| crystal | case | method | remark | In-As bond length (min) [Å] | largest bonded In–As distance [Å] | d(In–N_ads) [Å] |
|---|---|---|---|---|---|---|
| bare In0.5Ga0.5As(110) | surface In atom (bonded to 3 As, and to N of the adsorbate; 0.4 Å below the adsorbate-free surface's top heavy atom) beside intact adsorbed SiMe2(NMe2)2, coverage 0.69 per nm² | r²SCAN+rVV10 | the alloy is an ordered stand-in | 2.62 | 2.67 | 2.39 |